{"formula": "alpha-aluminium oxide", "sg": "R-3c", "case": "Zn incorporated on the Al sublattice paired with C incorporated on the Al sublattice, charge -1, spin 1/2, about C1 symmetry, nucleus: O with 1 C at 1.39 Å and 3 Al at 1.95 to 2.22 Å, 1.39 Å from the atom with the most spin", "xc": "HSE06", "isotropic hyperfine parameter a for ¹⁷O [MHz]": -15.7, "electron–nuclear dipolar coupling constant T for ¹⁷O (A∥ = A_iso + 2T) [MHz]": -14.3, "¹⁷O quadrupole coupling constant [MHz]": -9.24, "asymmetry of the EFG tensor": 0.22, "∫(ρ↑ − ρ↓) dV over the atom's Voronoi cell [electrons]": 0.071, "s-projected spin magnetization within the atom's PAW sphere [electrons]": 0.002}
{"formula": "hexagonal lanthanum(III) oxide", "sg": "P-3m1", "case": "Sr incorporated on the La sublattice paired with Si incorporated on the La sublattice, charge +1, spin 1/2, about C1 symmetry, nucleus: O with 1 Si at 1.65 Å and 2 La at 2.62 to 2.73 Å, 2.8 Å from the atom with the most spin", "xc": "r²SCAN on HSE06 geometries", "remark": "a lower, rearranged state exists; in a test radical the isotropic part was over 25% off the all-electron value", "isotropic hyperfine parameter a for ¹⁷O [MHz]": -15.7, "electron–nuclear dipolar coupling constant T for ¹⁷O (A∥ = A_iso + 2T) [MHz]": -12.9}
{"formula": "monoclinic ZrO2", "sg": "P21/c", "case": "Si on Zr's site next to Ta on Zr's site, charge 0, spin 1/2, about C1 symmetry, nucleus: O with 1 Si at 1.67 Å and 2 Zr at 2.12 to 2.20 Å, 1.67 Å from the atom with the most spin", "xc": "DD-PBE0 on HSE06 geometries", "remark": "this charge is never the stable one", "isotropic hyperfine parameter a for ¹⁷O [MHz]": -47.4, "electron–nuclear dipolar coupling constant T for ¹⁷O (A∥ = A_iso + 2T) [MHz]": -9.19, "¹⁷O quadrupole coupling constant [MHz]": -2.86, "∫(ρ↑ − ρ↓) dV over the atom's Voronoi cell [electrons]": 0.054}
{"formula": "ordered Hf0.5Zr0.5O2", "sg": "Pc", "case": "N incorporated on the O sublattice paired with Al incorporated on the Hf sublattice, polar orthorhombic phase, Hf and Zr in alternate (001) planes, charge -1, spin 1/2, on the O site with 2 Hf and 1 Zr at a mean 2.11 Å, about C1 symmetry, nucleus: O with 1 Al at 1.99 Å, 1 Hf at 2.01 Å and 1 Zr at 2.14 Å, 2.64 Å from the atom with the most spin", "xc": "r²SCAN on HSE06 geometries", "remark": "this charge is never the stable one; in a test radical the isotropic part was over 25% off the all-electron value", "isotropic hyperfine parameter a for ¹⁷O [MHz]": -9.43, "electron–nuclear dipolar coupling constant T for ¹⁷O (A∥ = A_iso + 2T) [MHz]": -4.98}
{"formula": "β-Ga2O3", "sg": "C2/m", "case": "Ca on Ga's site next to Cl on O's site, charge +2, spin 1, on the Ga site with 4 O at a mean 1.84 Å and the O site with 3 Ga at a mean 1.91 Å, about C1 symmetry, nucleus: O with 2 Ga at 1.85 to 1.90 Å and 1 Ca at 2.15 Å, 3.83 Å from the atom with the most spin", "xc": "r²SCAN on HSE06 geometries", "remark": "in a test radical the isotropic part was over 25% off the all-electron value", "isotropic hyperfine parameter a for ¹⁷O [MHz]": -49.8, "electron–nuclear dipolar coupling constant T for ¹⁷O (A∥ = A_iso + 2T) [MHz]": -35.2}
{"formula": "ZnO (zinc(II) oxide)", "case": "Ir incorporated on the Zn sublattice, charge +2, spin 1/2, about Cs symmetry, nucleus: O with 3 Zn at 2.01 to 2.03 Å and 1 Ir at 2.07 Å, 2.07 Å from the atom with the most spin", "xc": "r²SCAN on HSE06 geometries", "remark": "sensitive to the k-mesh; rough, as it's sensitive to the k-mesh; in a test radical the isotropic part was over 25% off the all-electron value", "isotropic hyperfine parameter a for ¹⁷O [MHz]": -3.08, "electron–nuclear dipolar coupling constant T for ¹⁷O (A∥ = A_iso + 2T) [MHz]": -1.82}
{"formula": "cubic Y2O3", "sg": "Ia-3", "case": "vacancy of O next to a vacancy of Y, charge -2, spin 1/2, on the Y site with 6 O at a mean 2.28 Å, about C1 symmetry, nucleus: O with 4 Y at 2.28 to 2.30 Å, 4.58 Å from the atom with the most spin", "xc": "r²SCAN on HSE06 geometries", "remark": "in a test radical the isotropic part was over 25% off the all-electron value", "isotropic hyperfine parameter a for ¹⁷O [MHz]": -12.1, "electron–nuclear dipolar coupling constant T for ¹⁷O (A∥ = A_iso + 2T) [MHz]": -2.03}
{"formula": "alpha-quartz GeO2", "sg": "P3121", "case": "Al on Ge's site next to F on O's site, charge -1, spin 1/2, about C1 symmetry, nucleus: O with 2 Ge at 1.73 to 1.79 Å, 1.79 Å from the atom with the most spin, the higher in isotropic coupling's size of 2 such", "xc": "PBEsol on HSE06 geometries", "remark": "this charge is never the stable one", "isotropic hyperfine parameter a for ¹⁷O [MHz]": -91.5, "electron–nuclear dipolar coupling constant T for ¹⁷O (A∥ = A_iso + 2T) [MHz]": -20.9, "¹⁷O quadrupole coupling constant [MHz]": -6.42, "∫(ρ↑ − ρ↓) dV over the atom's Voronoi cell [electrons]": 0.135}
{"formula": "zircon-type hafnium orthosilicate", "case": "H interstitial paired with B incorporated on the Si sublattice, charge -1, spin 1/2, about C1 symmetry, nucleus: O with 1 Si at 1.65 Å and 2 Hf at 2.08 to 2.26 Å, 2.81 Å from the atom with the most spin", "xc": "DD-PBE0 on HSE06 geometries", "remark": "this charge is never the stable one", "isotropic hyperfine parameter a for ¹⁷O [MHz]": -46.1, "electron–nuclear dipolar coupling constant T for ¹⁷O (A∥ = A_iso + 2T) [MHz]": -7.25, "¹⁷O quadrupole coupling constant [MHz]": 3.04, "∫(ρ↑ − ρ↓) dV over the atom's Voronoi cell [electrons]": 0.054}
{"formula": "rutile (titania)", "case": "Tc incorporated on the Ti sublattice, charge +2, spin 1/2, about C2 symmetry, nucleus: O with 1 Tc at 1.89 Å and 2 Ti at 2.04 to 2.07 Å, 1.89 Å from the atom with the most spin, mean of 4 alike", "xc": "PBEsol on HSE06 geometries", "isotropic hyperfine parameter a for ¹⁷O [MHz]": 1.19, "electron–nuclear dipolar coupling constant T for ¹⁷O (A∥ = A_iso + 2T) [MHz]": -10.4, "¹⁷O quadrupole coupling constant [MHz]": -2.04, "∫(ρ↑ − ρ↓) dV over the atom's Voronoi cell [electrons]": 0.058}
{"formula": "ferroelectric orthorhombic hafnium dioxide", "case": "Ti incorporated on the Hf sublattice, charge -1, spin 1/2, about C1 symmetry, nucleus: O with 1 Ti at 2.03 Å and 2 Hf at 2.10 Å, 2.03 Å from the atom with the most spin", "xc": "HSE06", "remark": "the electron may be partly the host's own", "isotropic hyperfine parameter a for ¹⁷O [MHz]": 3.69, "electron–nuclear dipolar coupling constant T for ¹⁷O (A∥ = A_iso + 2T) [MHz]": -1.77, "¹⁷O quadrupole coupling constant [MHz]": 1.97, "asymmetry of the EFG tensor": 0.39, "∫(ρ↑ − ρ↓) dV over the atom's Voronoi cell [electrons]": 0.012, "s-projected spin magnetization within the atom's PAW sphere [electrons]": -0.001}
{"formula": "MgO (magnesia)", "case": "N incorporated on the O sublattice paired with Li incorporated on the Mg sublattice, charge -1, spin 1/2, about C4v symmetry, nucleus: O with 6 Mg at 2.09 to 2.15 Å, 2.97 Å from the atom with the most spin, mean of 4 alike", "xc": "r²SCAN on HSE06 geometries", "remark": "in a test radical the isotropic part was over 25% off the all-electron value", "isotropic hyperfine parameter a for ¹⁷O [MHz]": -5.38, "electron–nuclear dipolar coupling constant T for ¹⁷O (A∥ = A_iso + 2T) [MHz]": -3.34}
{"formula": "α-quartz SiO2", "sg": "P3221", "case": "Os on Si's site, charge +2, spin 1, about C2 symmetry, nucleus: O with 1 Si at 1.72 Å and 1 Os at 1.77 Å, 1.77 Å from the atom with the most spin, mean of 2 alike", "xc": "r²SCAN on HSE06 geometries", "remark": "the ground state is unsure; in a test radical the isotropic part was over 25% off the all-electron value", "isotropic hyperfine parameter a for ¹⁷O [MHz]": -15.5, "electron–nuclear dipolar coupling constant T for ¹⁷O (A∥ = A_iso + 2T) [MHz]": 8.32}
{"formula": "GaP (gallium(III) phosphide)", "case": "O incorporated on the P sublattice paired with N incorporated on the P sublattice, charge 0, spin 1/2, about Cs symmetry, nucleus: O with 3 Ga at 1.98 to 2.00 Å, part of the defect, 3.08 Å from the atom with the most spin", "xc": "HSE06", "isotropic hyperfine parameter a for ¹⁷O [MHz]": -91.4, "electron–nuclear dipolar coupling constant T for ¹⁷O (A∥ = A_iso + 2T) [MHz]": -5.67, "¹⁷O quadrupole coupling constant [MHz]": 7.02, "asymmetry of the EFG tensor": 0.00, "∫(ρ↑ − ρ↓) dV over the atom's Voronoi cell [electrons]": 0.072, "s-projected spin magnetization within the atom's PAW sphere [electrons]": 0.010}